Formula & Space group & Functional & Remark & Largest spin moment on one atom [μB] & Largest orbital moment on one atom, in size [μB] \\
\hline
Mg2ZnNiO4 & Cmmm & vdW-DF-cx+U+SOC & not the ground state & 1.762 & 0.180 \\